Within LDA, Be2SeS (Cmmm) (remark: doubtful: it includes the strain energy of another functional's geometry) is found to have a mixing energy relative to BeS and BeSe in the P42/mnm structure of 6.411 meV/atom.